Simulation summary

DFT-r2SCAN predicts that Mn<sub>2</sub>NF in I4<sub>1</sub>/amd, tetragonal has a largest atomic moment of 3.85 μB, a magnetisation of 0.00 T and a lead of parallel spins over the best other order of -386 meV per magnetic atom.
r2SCAN+rVV10 gives LaMg<sub>2</sub>MnGaP<sub>4</sub> in P2<sub>1</sub>/m, monoclinic a largest atomic moment of 2.96 μB, a magnetisation of 0.00 T and a size of the spin polarisation at Fermi level of 0.00 %.
DFT-r2SCAN gives Ba2MoN2 in I-4 (remark: the magnetic order is undecided) a largest atomic moment of 0.11 μB, a magnetisation of 0.01 T and a size of the spin polarisation at Fermi level of 19 %.
DFT-r2SCAN gives Na2NiCoO4 in C2/c a largest atomic moment of 0.90 μB, a magnetisation of 0.00 T and a lead of parallel spins over the best other order of -1 meV per magnetic atom.
r2SCAN+U+rVV10 predicts that NaFeO(SeO<sub>3</sub>) in P2<sub>1</sub>2<sub>1</sub>2<sub>1</sub>, orthorhombic has a largest atomic moment of 3.94 μB, a magnetisation of 0.00 T and a lead of parallel spins over the best other order of -93.6 meV per magnetic atom.
DFT-r2SCAN gives FePtSi<sub>2</sub> in P2<sub>1</sub>/c, monoclinic a largest atomic moment of 1.34 μB, a magnetisation of 0.00 T, a size of the spin polarisation at Fermi level of 0.00 % and a lead of parallel spins over the best other order of -77.2 meV per magnetic atom.
DFT-r2SCAN gives HTB-ferric fluoride a largest atomic moment of 4.01 μB, a magnetisation of 0.00 T and a lead of parallel spins over the best other order of -151 meV per magnetic atom. In experiments on FeF3 (R-3c), the saturation magnetisation is 0.00402 T (300 K, weak ferromagnetic moment). In experiments on FeF3 (pyrochlore, Fd-3m), the ordered moment is 3.32 μB (for Fe, neutron diffraction).
r2SCAN+rVV10 gives FeSc<sub>2</sub>TaS<sub>6</sub> in P3m1, trigonal a largest atomic moment of 3.36 μB, a magnetisation of 0.00 T and a lead of parallel spins over the best other order of -12 meV per magnetic atom.